Zr2TiS2Se4 in P3m1; r²SCAN+rVV10; enthalpy of formation: -1.55 eV per atom
Mg2HgZnS4 in R3m; DFT-r2SCAN; enthalpy of formation: -1.10 eV per atom
Hf5SSe4Te5 in P3m1; rev-vdW-DF2; enthalpy of formation: -1.11 eV per atom
Pb2HgSe2Te in Cm; PET-MAD-S 1.6 (machine-learned potential); enthalpy of formation: -0.43 eV per atom
WMoNi2 in P4/mmm; DFT-PBEsol; enthalpy of formation: 0.03 eV per atom
Hf3AlC in Cmcm; DFT-HSE06 (remark: doubtful: it includes the strain energy of another functional's geometry); enthalpy of formation: -0.69 eV per atom
AgIn3As2Te2 in P-4m2; DFT-r2SCAN; enthalpy of formation: -0.37 eV per atom
HfZr4C4O in I4/mmm; DFT (LDA) (remark: doubtful: it includes the strain energy of another functional's geometry); enthalpy of formation: -1.41 eV per atom